PBEsol predicts that silver as a solute on the (100) face of cubic copper [Fm-3m] (unreconstructed, with the step along [011], on the vicinal (9 -1 1) surface with terraces 11.4 Å wide, one Ag per 7.6 Å of step, with Ag in place of a top-layer Cu atom at the step's foot) (remark: converged only to about 0.04 eV) has a change in the work function from the clean surface's of 0.01 eV. r2SCAN+rVV10 gives polar orthorhombic (Pca21) HfO2 with Ti on 12.5% of the cation sites (stress-free, one quasi-random Hf28Ti4O64 cell) a mean static permittivity (at fixed strain) of 25.2, a static permittivity along the long axis a (at fixed strain) of 21.9, a static permittivity along b (at fixed strain) of 27.5 and a static permittivity along the polar axis c (at fixed strain) of 26.3. ωB97X-D3(BJ) gives gaseous MoS2 (name: molybdenum disulfide) a harmonic wavenumber (mode 1 of 3 in ascending order) of 168 cm-1, a harmonic wavenumber (mode 2 of 3 in ascending order) of 591 cm-1 and a harmonic wavenumber (mode 3 of 3 in ascending order) of 592 cm-1. one-shot HSE06 on r2SCAN+rVV10 orbitals and geometries gives a free-standing (110) film of 6 cation layers cut from polar orthorhombic (Pca21) ZrO2 (polar axis c, bare) (remark: not checked against measurements; the k-mesh can miss a band edge) an electron affinity (from the bulk band edge, mean of both faces) of 1.25 eV. r2SCAN with a full core hole predicts that an O atom (neighbours Ga at 1.99 Å (which has 5 O), In at 2.11 Å (6 O), In at 2.15 Å (6 O), In at 2.24 Å (6 O)) in amorphous phase of In-Ga-Zn-O with 3:1:1 cation stoichiometry (defect-free, quenched sample 4, 1 eV broadening, energy scale calibrated to ZnO's measured peak) (remark: not checked against measurements; a learned potential made the glass) has a peak cross-section of the O K-edge absorption (1st of 2 peaks) of 1.34 Mb and a peak cross-section of the O K-edge absorption (2nd of 2 peaks) of 0.89 Mb. r2SCAN+rVV10 predicts that a full inhibitor layer of (tert-butyl)(dimethylamino)dimethylsilane (bound by SiMe2(tBu)(NMe2) + H* → SiC6H15* + C2H7N) on a-Al2O3 slab with 7.2 surface OH per nm² (1.11 nm² cell, 1.8 molecules per nm²) (remark: one patch of a glass that a learned potential made; the slab has a lower form; this layer may not form) has a mean length of the Si-O bonds to the surface of 1.64 Å, a mean Bader charge of a molecule's largest adsorbed fragment of 0.83 e and a change in the cell's dipole moment from the uninhibited surface (positive if its positive end points outward) of -0.04 e Å. r2SCAN+rVV10 on rescaled PBEsol geometries gives the type-B close-packed step edge with a triangular microfacet on the N-terminated (111) face of cubic titanium nitride [Fm-3m] (unreconstructed, one layer high, from the vicinal (221) surface with terraces 8.6 Å wide, lowest-energy edge termination in PBEsol at midway chemical potentials, whose least coordinated atom is N with 3 neighbours, with 0.67 fewer N atoms per period than the crystal and its terraces would have) (remark: such dipoles came out smaller than the few measured ones) a step dipole moment per period (positive if it lowers the work function) of 1.645 D. optB88-vdW//rev-vdW-DF2 gives CpH adsorbed on Mo(110) (remark: the same calculation in rev-vdW-DF2 missed its lab check on binding energies) a harmonic free energy of adsorption at 10 Pa (200 °C) of -1.05 eV, a harmonic free energy of adsorption at 10 Pa (300 °C) of -0.77 eV and a harmonic free energy of adsorption at 10 Pa (400 °C) of -0.49 eV. LAK on r2SCAN geometries predicts that an O atom (neighbours Ga at 1.82 Å (which has 3 O), Zn at 1.96 Å (4 O), In at 2.19 Å (5 O); 1.95 Å from the defect) at an O vacancy (charge +1; the missing O was bonded to 3 Ga; nearest metals Ga at 1.9 Å, Ga at 1.9 Å, Ga at 2.2 Å, Ga at 2.9 Å and Zn at 3.4 Å) in amorphous InGaZnO4 (cooled at 3 K/ps) (remark: a learned potential made the glass; this form is never the stable one in HSE06) has a net s spin on the atom (in its PAW sphere) of 0.004 electrons and a net p spin on the atom (in its PAW sphere) of 0.067 electrons. r2SCAN+rVV10 with HSE06 band edges predicts that Bi replacing Te in rhombohedral germanium telluride (with the pure elements as reservoirs) (remark: not checked against measurements) has a formation energy with Fermi level in mid gap of 0.65 eV and a most stable charge with Fermi level in mid gap of -1 e. rev-vdW-DF2//r2SCAN+rVV10 predicts that AlMe3 adsorbed on α-cristobalite SiO2(101) with 2.4 OSiMe3 and 2.4 OH per nm² (coverage 0.61 per nm², intact) (remark: not checked against measurements; distant slab atoms move, so it may depend on the cell's size; one of several forms of this termination) has an adsorption energy (against half a free Al2Me6 molecule) of -0.32 eV. r2SCAN+rVV10 predicts that Rh_6 cluster on the clean AlN(10-10) surface (lowest flat-lying form) (remark: the flat form isn't level) has a shortest Rh-Rh distance within the cluster of 2.39 Å, a shortest distance to a surface N atom of 1.98 Å, a net Bader charge on the cluster of -1.30 e, a net Hirshfeld spin moment on the cluster of 3.8 μB and an adhesion energy against the free cluster frozen in this shape (positive if bound) of 11.30 eV. r2SCAN predicts that Sn-doped monoclinic HfO2 (P21/c) with 3.12% of cation sites doped and uncompensated O vacancies on 1.56% of O sites (stress-free, one quasi-random Hf31SnO63 cell) (remark: not checked against measurements) has a shortest edge of the pseudocubic cell of 5.102 Å, a middle edge of the pseudocubic cell of 5.188 Å and a longest edge of the pseudocubic cell of 5.293 Å. HSE06 predicts that wurtzite Al0.83Sc0.17N containing 4.17 at.% lutetium relative to total cations (stress-free, one quasi-random Al38Sc8Lu2N48 cell, single domain) (remark: not checked against measurements) has an elastic constant C11 of 337 GPa, an elastic constant C12 of 144 GPa, an elastic constant C13 of 127 GPa, an elastic constant C33 of 271 GPa and an elastic constant C44 of 105 GPa. LDA on r2SCAN+rVV10 geometries gives an unsupported 6-cation-layer (010) slab cleaved from ferroelectric o-Hf0.5Zr0.5O2 (Pca21) (polar axis c, Hf and Zr in alternate planes, with 1 × (O replaced by 2 Cl) on each face per 27 Å² cell) (remark: not checked against measurements) a surface energy (mean of both faces, relative to the crystal and free HCl and H2O at 0 K) of 1.0 J/m2, an energy relative to the bulk monoclinic (P21/c) phase and free HCl and H2O at 0 K of 306.9 meV per cation, an energy of the crystal that it was cut from relative to the bulk monoclinic (P21/c) phase of 43.3 meV per cation, an energy change from the bare film (per O replaced by 2 Cl, taking up HCl and giving off H2O, negative if favorable) of -1.775 eV and a magnitude of the difference between its faces' vacuum levels of 0.00 eV. r2SCAN predicts that layered hexagonal (held flat) AlN with In on 16.7% of the cation sites, with the dopants filling whole columns along c (stress-free, Al40In8N48 cell) (remark: not checked against measurements) has a lattice constant a of 3.356 Å and a lattice constant c of 4.348 Å. rev-vdW-DF2//r2SCAN+rVV10 predicts that H2O adsorbed on a full inhibitor layer of butanethiol (bound by BuSH + OH* → C4H9S* + H2O; 4.1 per nm²) on OH-terminated a-WO3 (4.1 OH/nm²) as a model for tungsten native oxide (1.46 nm² cell) (remark: r2SCAN+rVV10 missed its lab check on layers' densities and losses; one patch of a glass that a learned potential made) has a molecular adsorption energy (negative if bound) of -0.48 eV. ωB97M-V//r2SCAN+rVV10 gives the reaction O-H* + (O)2TiCl2* → (O)3TiCl* + HCl (later ligand exchange; following O-H* + TiCl4 → O-TiCl3* + HCl and then O-H* + O-TiCl3* → (O)2TiCl2* + HCl; the grafted Ti is bonded to two O of the surface) on hydroxylated anatase TiO2(001) with 4.7 terminal OH/nm² (1.28 nm² cell) (remark: r2SCAN+rVV10 missed its lab check on barriers; may be largely strain) an activation barrier of 1.24 eV and a reverse barrier (from an intermediate) of 0.51 eV. r2SCAN+rVV10 predicts that polar o-HfO2 with 3.12% of the cations replaced by Ba and 1.56% of the O sites left vacant as compensation (stress-free, one quasi-random Hf31BaO63 cell, uniform polarization reversal with the polar and spacer layers swapping roles) (remark: this method missed its lab check; another path to the same state is lower; real films switch at far lower fields) has an intrinsic coercive field from the path's steepest slope (forward) of 16.5 MV/cm and an intrinsic coercive field from the path's steepest slope (backward) of 14.2 MV/cm. binary-encounter-Bethe (BEB) theory on Hartree-Fock orbitals with an ωB97M-V threshold gives gaseous InH(OMe)2 (name: hydridodimethoxoindium) (remark: not checked against measurements) a peak total electron-impact ionization cross section of 13.3 Å² and an electron energy at the peak of the ionization cross section of 84 eV. r2SCAN+rVV10 on r2SCAN geometries gives a single Ga impurity in porous organosilicate glass (SiCOH) with methyl groups numbering two-thirds of the Si atoms (charge +1, Fermi level at mid-gap, mean over cells' lowest sites) (remark: not checked against measurements; the glass is a bond-switching model) a solution energy (against bulk Ga) of 1.44 eV and a solution energy (against a free Ga atom) of -1.60 eV. PBEsol on r2SCAN+rVV10 geometries gives a rutile TiO2 supercell (8 formula units) with 1 Dy substituting for Ti and 1 F for O (lowest arrangement found, stress-free, space group Cm, the ideal rutile cell's axes a ≤ b) (remark: this method missed its lab check) an optical permittivity along a of 6.15, an optical permittivity along b of 6.15 and an optical permittivity along c of 6.95. HSE06 gives the C interstitial paired with Ga at a substitutional site in diamond cubic silicon [Fd-3m] (in its lowest form at each charge) a relaxation volume (charge -1, Fermi level at the valence band top) of 10.2 Å³, a relaxation volume (charge -1, Fermi level at the conduction band bottom) of 13.1 Å³, a slope of the formation energy with tensile biaxial strain in the (001) plane (charge -1, Fermi level at the valence band top, minimum over orientations) of -169 meV/%, a slope of the formation energy with tensile biaxial strain in the (001) plane (charge -1, Fermi level at the valence band top, maximum over orientations) of 103 meV/%, a slope of the formation energy with tensile strain under uniaxial stress along [110] (charge -1, Fermi level at the valence band top, minimum over orientations) of -117 meV/% and a slope of the formation energy with tensile strain under uniaxial stress along [110] (charge -1, Fermi level at the valence band top, maximum over orientations) of 108 meV/%. PBEsol ΔSCF on r2SCAN+rVV10 geometries predicts that a surface In atom (bonded to 3 P, and to O of the adsorbate; 2.3 Å below the adsorbate-free surface's top heavy atom; one of 2 alike) beside reacted O3 (split into 3 × O (on In and P)) on bare InP(110) (coverage 0.68 per nm²) (remark: its lab check passed, but had no case like this; other products may be lower) has a core-level In 3d5/2 binding-energy shift (relative to the substrate's own line) of 0.05 eV. rev-vdW-DF2 predicts that Ru(EtCp)2 adsorbed on bare cubic TaN(100), distorted (coverage 0.65 per nm², intact) (remark: the same calculation in r2SCAN+rVV10 missed its lab check; the thin slab distorts; the surface is metastable, as it has a lower form) has an adsorption energy (negative if bound) of -0.90 eV. scalar-relativistic r2SCAN gives a neutral F atom interacting with a neutral Ru atom in vacuum (lowest electronic state found, spin-unrestricted) a net number of unpaired spins (0.2 Å apart) of 3, a net number of unpaired spins (0.25 Å apart) of 3, a net number of unpaired spins (0.3 Å apart) of 3, a net number of unpaired spins (0.35 Å apart) of 3, a net number of unpaired spins (0.4 Å apart) of 3 and a net number of unpaired spins (0.45 Å apart) of 3. ωB97X-D3(BJ) predicts that gaseous AsCl2(NCO)⁺ (doublet, cation of: dichloro(isocyanato)arsine) has a Hirshfeld charge on the As atom of 0.64 e, a least positive Hirshfeld charge on one Cl atom of 0.11 e, a most positive Hirshfeld charge on one Cl atom of 0.13 e, a Hirshfeld charge on the isocyanato ligand of 0.12 e, a Hirshfeld spin population on the As atom of 0.45 and a Hirshfeld spin population on each Cl atom of 0.17. rev-vdW-DF2 gives R-stacked bilayer H-MoTe2 along the AbA BcB → AbA CaC sliding path (sites lettered from the bottom, anions in capitals) (remark: not checked against measurements) a lattice constant (fixed at the lone layer's) of 3.523 Å, a change in the electrostatic potential step (vacuum above minus below) of 116.4 mV, a switchable 2D polarization (half the magnitude of the change in the vertical dipole per area) of 0.515 pC/m, a 2D elastic constant C11 of one layer of 88.5 N/m and a 2D elastic constant C12 of one layer of 19.6 N/m. PBE0-D3(BJ) predicts that gaseous SiI4 has a Si-I distance (centre to ligand) of 2.431 Å, an intrinsic atomic orbital charge on the central Si of 0.43 e and a Bader charge on the central Si of 2.06 e. r2SCAN-D4/SMD//B3LYP-D4 with no outer waters predicts that the aqueous conversion of [MoO2(C6H5O2)2] (distorted octahedral, singlet, ligand bound by 2 phenolic O and 2 phenolic OH, protonated at coordinated phenolic O ×2) to [MoO(C6H4O2)(C6H5O2)(OH)] (octahedral, singlet, ligand bound by 3 phenolic O and 1 phenolic OH, protonated at coordinated phenolic O) (balanced by liquid water; ligand, in any protonation state: catecholate) (remark: not checked against measurements) has a standard Gibbs energy change at 25 °C of -15.4 kJ/mol. r2SCAN+rVV10//rev-vdW-DF2 gives the elementary step CH3CHNCH3* → CH3CNCH3* + H* at the Ni/Si-terminated (111) surface of NiSi (remark: the same calculation in rev-vdW-DF2 missed its lab check) an activation barrier from the adsorbed reactant of 0.66 eV and an energy of the transition state relative to the gas-phase reactant of -1.86 eV. r2SCAN-D4/SMD//B3LYP-D4 with 12 explicit outer waters gives the aqueous equilibrium [Sr(H2O)9]²⁺ + C5H7O2⁻ ⇌ [Sr(C5H7O2)(H2O)6]⁺ + 3 H2O (ligand, in any protonation state: acetylacetonate) (remark: the same calculation in ωB97M-V/SMD missed its lab check; the method's mean absolute error on like measurements is 1.9 log units) a log10 of the binding constant at 25 °C of 4.6.